Computed values

Formula, Symmetry, Case, Functional, Calculated E_g (direct) [eV]
C8H7ClO2Ru, P-1, at 2 GPa, PBEsol0, 4.729
HfS2, P6_3/mmc, -, r2SCAN+rVV10, 1.225
ZrHfSe2Te2, P2/m, -1.5% uniaxial strain along [100], HISS, 0.602
BeCdHgSe3, P3m1, -, ωB97X, 5.609